{"formula": "B3 Be2 C2 N7", "sg": "P1", "xc": "rev-vdW-DF2", "volume per atom [Å³/atom]": 6}
{"formula": "B1 Be12 C5", "sg": "P-3m1", "xc": "DFT (PBEsol)", "formation energy from the elements [eV per atom]": -0.2}